* LaRh3Si2 (P6/mmm), (0001) surface, ending in LaSi2 over 3 Rh: r2SCAN work function 3.49 eV
* PtCu2Zn (P4/mmm), (001) surface, ending in PtZn over 2 Cu: r2SCAN work function 4.75 eV
* MnAl(101) slab (Pmma, #51), outermost layer half a plane of Al, subsurface half a plane of Al and Mn: r2SCAN work function 4.40 eV
* RbYbS₂(101̄1) slab (R3̄m, #166), outermost layer half a plane of S, subsurface half a plane of Yb, half a plane of S and Rb: r²SCAN+rVV10 work function 5.20 eV
* BeCdSi₂As₄(101) slab (I4̄, #82), outermost layer Cd, subsurface As: r2SCAN work function 4.70 eV
* Mn₃Co₄Si(001) slab (I4/mmm, #139), outermost layer 2 Co, subsurface 2 Mn: r2SCAN work function 4.17 eV
* AlB2-type ScB₂(101̄0) slab, outermost layer B, subsurface B: r2SCAN work function 4.82 eV [measured: ScB2 (P6/mmm): work function 2.8 eV (Richardson value, stabilized emission, thermionic emission)]
* LaScGe (I4/mmm), (101) surface, ending in Sc over La: r2SCAN work function 2.88 eV
* SrLaZn10 (Pmmm), (001) surface, ending in half a plane of SrZn over Zn: r2SCAN work function 2.59 eV
* G-phase Ti₆Co₁₆Si₇(110) slab, outermost layer Ti₂Co₈Si₃, subsurface 2 Co: r2SCAN work function 4.54 eV
* MgNbRu2 (P4/mmm), (100) surface, ending in MgNb over 2 Ru: r2SCAN work function 3.45 eV
* tulameenite (FePt₂Cu), (111) surface plane, outermost layer FePt₂Cu, subsurface FePt₂Cu: r2SCAN work function 5.14 eV
* HfZrCN (R3m), (10-11) surface, ending in N over Hf: r2SCAN work function 4.48 eV
* FeIr2 (Cmcm), (021) surface, ending in Fe over Ir: r2SCAN work function 4.43 eV
* MgCu2-type BaPt₂(111) slab, outermost layer Pt, subsurface Ba: r2SCAN work function 3.07 eV
* TiRu₇O₁₆(011) slab (Immm, #71), outermost layer O, subsurface RuO₂, O, Ru, O, RuO₂, O, Ru and O: r2SCAN work function 5.63 eV